Computed values

* C13H19NO4 in P21: r²SCAN + SOC valence-band spin-splitting energy 0.00 meV, conduction-band spin splitting 0.00 meV
* Rb2IF in #129: r²SCAN + SOC valence-band spin-splitting energy 0.00 meV, valence-band spin-splitting coefficient α 0.00 eV Å, conduction-band spin splitting 0.00 meV, spin-splitting parameter α of the conduction band 0.00 eV Å
* C2H6TeI2 in #15: r²SCAN + SOC valence-band spin-splitting energy 0.00 meV, valence-band spin-splitting coefficient α 0.00 eV Å, conduction-band spin splitting 0.00 meV, spin-splitting parameter α of the conduction band 0.00 eV Å
* K2NiF4-type Ba2ZrO4: r²SCAN + SOC valence-band spin-splitting energy 0.00 meV, valence-band spin-splitting coefficient α 0.00 eV Å, conduction-band spin splitting 0.00 meV, spin-splitting parameter α of the conduction band 0.00 eV Å
* Rb2(NH3)2C2 in C2/m: r²SCAN + SOC valence-band spin-splitting energy 0.00 meV, valence-band spin-splitting coefficient α 0.00 eV Å, conduction-band spin splitting 0.00 meV, spin-splitting parameter α of the conduction band 0.00 eV Å
* AgPbSF in #129: r²SCAN + SOC valence-band spin-splitting energy 0.00 meV, valence-band spin-splitting coefficient α 0.00 eV Å, conduction-band spin splitting 0.00 meV, spin-splitting parameter α of the conduction band 0.00 eV Å
* K3Sc(BO3)2 in #164: r²SCAN + SOC valence-band spin-splitting energy 0.00 meV, valence-band spin-splitting coefficient α 0.00 eV Å, conduction-band spin splitting 0.00 meV, spin-splitting parameter α of the conduction band 0.00 eV Å
* TlSnIF2 in #11: r²SCAN + SOC valence-band spin-splitting energy 0.00 meV, valence-band spin-splitting coefficient α 0.00 eV Å, conduction-band spin splitting 0.00 meV, spin-splitting parameter α of the conduction band 0.00 eV Å
* Ag2MgGeO4 in #82: r²SCAN + SOC valence-band spin-splitting energy 35 meV, conduction-band spin splitting 0.00 meV
* NaNbSe2 in #194: r²SCAN + SOC valence-band spin-splitting energy 0.00 meV, valence-band spin-splitting coefficient α 0.00 eV Å, conduction-band spin splitting 0.00 meV, spin-splitting parameter α of the conduction band 0.00 eV Å
* Ca3NCl3 in #11: r²SCAN + SOC valence-band spin-splitting energy 0.00 meV, valence-band spin-splitting coefficient α 0.00 eV Å, conduction-band spin splitting 0.00 meV, spin-splitting parameter α of the conduction band 0.00 eV Å
* C10H14Cl2N2O2Pd in #2: r²SCAN + SOC valence-band spin-splitting energy 0.00 meV, valence-band spin-splitting coefficient α 0.00 eV Å, conduction-band spin splitting 0.00 meV, spin-splitting parameter α of the conduction band 0.00 eV Å